Simulation summary

With HSE06, we obtain for CoPt3 (Pm-3m, cubic) a density of states N(E) averaged over approximately EF ± 0.2 eV of 0.494 states/eV per atom, a spin polarization near the Fermi level of 1.36 % and a largest on-site spin moment of 2.479 Bohr magnetons. When CoPt3 (Pm-3m) is measured, the ordered moment is 1.64 μB (Cu3Au type, for Co, atomically ordered).

Calculations on Mg6CuZn (I4/mmm, tetragonal) with HSE06 yield a density of states N(E) averaged over approximately EF ± 0.2 eV of 0.281 states/eV per atom.

With r²SCAN+SOC, we obtain for TiNbC2 (P-6m2, hexagonal) a density of states N(E) averaged over approximately EF ± 0.2 eV of 0.281 states/eV per atom and an average band velocity magnitude at EF of 6.072 10⁵ m/s.

With HSE06, we obtain for Ti2In (P63/mmc, hexagonal) a density of states N(E) averaged over approximately EF ± 0.2 eV of 0.621 states/eV per atom.

With PBEsol, we obtain for Lu4CNO2 (I4/mmm, tetragonal) a density of states N(E) averaged over approximately EF ± 0.2 eV of 0.164 states/eV per atom, a Hill-averaged shear modulus GH of 135.6 GPa, an E_Hill of 322.5 GPa, an elastic stiffness constant C11 of 376.6 GPa, an elastic stiffness constant C12 of 68.23 GPa and an elastic stiffness constant C13 of 65.48 GPa.

With r²SCAN, we obtain for SrPbCu2As2 (P-3m1, trigonal) a density of states N(E) averaged over approximately EF ± 0.2 eV of 0.181 states/eV per atom.

With optB88-vdW, we obtain for TaRu2RhAl2 (P4mm, tetragonal) a density of states N(E) averaged over approximately EF ± 0.2 eV of 0.498 states/eV per atom.

Calculations on TaZrC2 (Pmmn, orthorhombic) with GAM yield a density of states N(E) averaged over approximately EF ± 0.2 eV of 0.280 states/eV per atom.

With r²SCAN-L, we obtain for C15 NbCo2 (Fd-3m) (+3% uniaxial strain along [111], other dimensions held) a density of states N(E) averaged over approximately EF ± 0.2 eV of 1.663 states/eV per atom, a strain energy Es of 12.86 meV/atom and a uniaxial stress (+ tensile, − compressive) of 11.27 GPa.

With r²SCAN, we obtain for Sr2Zn3Ge (R-3m) a density of states N(E) averaged over approximately EF ± 0.2 eV of 0.499 states/eV per atom, a directionally averaged bare plasma frequency of 5.297 eV, an unscreened plasma energy in the basal plane of 4.674 eV, a c-axis Drude plasma frequency of 6.363 eV, a direction-averaged ρλ of 12.57 10⁻¹⁶ Ω m² and a ρλ perpendicular to the c-axis of 14.95 10⁻¹⁶ Ω m².

With LDA, we obtain for BaZn2Ni (R-3m, rhombohedral) a density of states N(E) averaged over approximately EF ± 0.2 eV of 0.654 states/eV per atom and an average band velocity magnitude at EF of 4.629 10⁵ m/s.

Calculations on MoTaC2 (P3m1, trigonal) with LDA yield a density of states N(E) averaged over approximately EF ± 0.2 eV of 0.442 states/eV per atom.

With GW (G₀W₀@PBEsol), we obtain for Ta3Tl (P4/mmm, tetragonal) a density of states N(E) averaged over approximately EF ± 0.2 eV of 0.506 states/eV per atom and an average band velocity magnitude at EF of 4.027 10⁵ m/s.

With HSE06, we obtain for YZn2 (P-62m, hexagonal) a density of states N(E) averaged over approximately EF ± 0.2 eV of 0.498 states/eV per atom.

Calculations on LaMgAg2In2 (P-3m1, trigonal) (at the lattice parameters of SrMgAg2In2) with r²SCAN+SOC yield a density of states N(E) averaged over approximately EF ± 0.2 eV of 0.566 states/eV per atom.

Calculations on CuAg4In3 (P-6m2) with HSE06 (remark: doubtful) yield a density of states N(E) averaged over approximately EF ± 0.2 eV of 0.327 states/eV per atom.

With r²SCAN, we obtain for ScAl2 (P6/mmm) a density of states N(E) averaged over approximately EF ± 0.2 eV of 0.351 states/eV per atom, an average band velocity magnitude at EF of 6.106 10⁵ m/s, a directionally averaged bare plasma frequency of 4.699 eV, an unscreened plasma energy in the basal plane of 3.824 eV, a c-axis Drude plasma frequency of 6.083 eV and a direction-averaged ρλ of 15.91 10⁻¹⁶ Ω m².

With PBEsol, we obtain for BaSrNb2O6 (Fm-3m, cubic) a density of states N(E) averaged over approximately EF ± 0.2 eV of 0.237 states/eV per atom.

Calculations on NiAg5 (Cmmm) (+0.75% biaxial strain in the (001) plane) with LDA yield a density of states N(E) averaged over approximately EF ± 0.2 eV of 0.394 states/eV per atom.

Calculations on V6PdSi (Pm-3) with TPSS yield a density of states N(E) averaged over approximately EF ± 0.2 eV of 1.701 states/eV per atom.

With mBEEF, we obtain for YNi2Al (P4/mmm, tetragonal) (at the lattice parameters of ScNi2Al) a density of states N(E) averaged over approximately EF ± 0.2 eV of 0.534 states/eV per atom and an average band velocity magnitude at EF of 5.151 10⁵ m/s.

With rev-vdW-DF2, we obtain for Ta4Mo (R-3m, rhombohedral) a density of states N(E) averaged over approximately EF ± 0.2 eV of 1.065 states/eV per atom.

With LDA, we obtain for Rh4TiAl5 (P4/mmm, tetragonal) (at the lattice parameters of Rh4CuAl5) a density of states N(E) averaged over approximately EF ± 0.2 eV of 0.322 states/eV per atom.

Calculations on LaYSn2 (P4/mmm, tetragonal) with PBEsol yield a density of states N(E) averaged over approximately EF ± 0.2 eV of 0.913 states/eV per atom, an elastic stiffness constant C11 of 71.89 GPa, an elastic stiffness constant C12 of 75.14 GPa, an elastic stiffness constant C13 of 38.78 GPa, an elastic stiffness constant C33 of 107.7 GPa and an elastic stiffness constant C44 of 16.55 GPa.

Calculations on Fe2CrCSn (P4/mmm, tetragonal) with HSE06 yield a density of states N(E) averaged over approximately EF ± 0.2 eV of 0.350 states/eV per atom, a spin polarization near the Fermi level of -7.10 % and a largest on-site spin moment of 3.216 Bohr magnetons.

Calculations on RhPd3 (I4/mmm, tetragonal) with HSE12s yield a density of states N(E) averaged over approximately EF ± 0.2 eV of 0.649 states/eV per atom, a spin polarization near the Fermi level of -77.12 % and a largest on-site spin moment of 1.670 Bohr magnetons.

Calculations on BaIn2 (Imma) (-1.5% biaxial strain in the (001) plane) with LDA yield a density of states N(E) averaged over approximately EF ± 0.2 eV of 0.280 states/eV per atom.

Calculations on V5RhSi2 (P-4m2, tetragonal) with LDA yield a density of states N(E) averaged over approximately EF ± 0.2 eV of 0.703 states/eV per atom.

Calculations on NbRh (P4/mmm, tetragonal) ((100) in-plane biaxial strain of +1.6%, no out-of-plane cell relaxation) with PBEsol yield a density of states N(E) averaged over approximately EF ± 0.2 eV of 0.848 states/eV per atom, an average band velocity magnitude at EF of 5.949 10⁵ m/s, a strain energy Es of 13.41 meV/atom and a mean in-plane stress σ∥ (positive = tensile) of 8.497 GPa.

Calculations on Ti2IrSi5 (C222, orthorhombic) with HISS+SOC yield a density of states N(E) averaged over approximately EF ± 0.2 eV of 0.343 states/eV per atom.

Calculations on palladium diantimonide (Pnnm, orthorhombic) with WC yield a density of states N(E) averaged over approximately EF ± 0.2 eV of 0.391 states/eV per atom, a Hill-averaged shear modulus GH of 29.44 GPa, an E_Hill of 80.32 GPa, a Poisson's ratio (Voigt–Reuss–Hill average) of 0.364, a longitudinal sound velocity vl (polycrystalline) of 4.124 km s⁻¹ and a transverse sound velocity vt of the polycrystalline aggregate of 1.906 km s⁻¹.

With LDA, we obtain for TiTaAu (P4/nmm) a density of states N(E) averaged over approximately EF ± 0.2 eV of 0.894 states/eV per atom.